compound & symmetry & case & method & remark & E_bind (> 0 attractive, < 0 repulsive) [eV] \\
\hline
Mo & Im-3m & Ta_Mo + C_i defect complex, 108-site supercell, 1.99 Å apart, sharing 4 host neighbours, C beside 5 Mo & r²SCAN & not checked against measurements & -0.239 \\